DFT results

Q: What does r2SCAN+rVV10 give for BaSn$_{2}$As$_{2}$ (R$\bar{3}$m)?
A: The As-site V$_{zz}$ is -7.79 ×10²¹ V/m², the EFG asymmetry parameter η at the As site is 0.00, the As quadrupolar coupling constant C$_{Q}$ (absolute value) is 58.6 MHz and the highest zero-field quadrupole resonance frequency of the As nuclei is 29.3 MHz.

Task: estimate the DFT (r2SCAN) result for BiNbNiSe3 (P21/m).
Answer: Bi-site V$_{zz}$ -46.5 ×10²¹ V/m², EFG asymmetry parameter η at the Bi site 0.83, Bi quadrupolar coupling constant C$_{Q}$ (absolute value) 475 MHz, highest zero-field quadrupole resonance frequency of the Bi nuclei 74.6 MHz, Ni-site V$_{zz}$ 2.23 ×10²¹ V/m² and EFG asymmetry parameter η at the Ni site 0.79